DFT results

According to r2SCAN on r2SCAN+rVV10 geometries, a surface Ru atom (bonded to 9 Ru, and to N of the adsorbate; 0.1 Å above the adsorbate-free surface's top heavy atom; one of 2 alike) beside the adsorbed product of the step NH2* → NH* + H* (earlier: NH2 is adsorbed alone) on bare (0001)-oriented ruthenium surface (areal coverage of 0.99 per square nanometer) (remark: the product may have lower forms) has a Bader charge of Ru (ground state) of 0.17 e and a Bader charge of Ru (with the core hole, counting its charge) of -0.14 e.
At the r2SCAN on r2SCAN+rVV10 geometries level, a surface Ru atom (bonded to 6 Al and 4 Ru, and to 2 C of the adsorbate; 0.1 Å above the adsorbate-free surface's top heavy atom) beside intact adsorbed acetylacetone (enol) on bare RuAl(110) (coverage 1.00 per nm²) shows a Bader charge of Ru (ground state) of -1.33 e and a Bader charge of Ru (with the core hole, counting its charge) of -1.29 e.
According to DFT-r2SCAN, Ru_{W} in CW [P-6m2, hexagonal] has a Bader charge of Ru of 0.55 e, a magnetic moment of Ru of 0.0 μB, a relaxation volume of -1.5 Å³, a shortest Ru-C distance of 2.20 Å and a shortest Ru-W distance of 2.83 Å.
According to DFT-r2SCAN, Ru migration by the vacancy mechanism in TiSi2 [Fddd] (on Ti's site, paired with a vacancy of Ti, axes a < b < c) has a Bader charge of Ru (at the transition state) of -0.71 e, a magnetic moment of Ru (at the transition state) of 0.0 μB, a relaxation volume (at the transition state) of 0.0 Å³, a shortest Ru-Si distance (at the transition state) of 2.51 Å and a shortest Ru-Ti distance (at the transition state) of 3.18 Å.